formula & space group & case & functional & result \\
\hline
InGaAlSb3 & Imm2 & (100) surface, 6.7 Å film & HSE06 & EA 4.53 eV \\
ordered Ge₀.₅Si₀.₅O₂ & Pmn2₁ & (100) facet, 4.2 Å film & HSE06@PBE & calculated E_g (direct) 2.071 eV \\
CuPt-type GaAs₀.₅Sb₀.₅ & - & (112̄0) facet, 6.3 Å film & PBEsol & surface formation energy 0.61 J/m² \\
ordered BiBr₁.₅I₁.₅ & Cm & - & MACE-MPA-0+D3(BJ) (machine-learned potential) & formation energy from the elements -0.94 eV atom⁻¹ \\